Simulation summary

rhombohedral bismuth by vdW-DF (remark: without LO-TO splitting) → top zone-centre optical mode 112 cm-1 [experimental value: highest zone-centre phonon 90 cm⁻¹ (rhombohedral, single crystal, 300 K, Raman scattering)]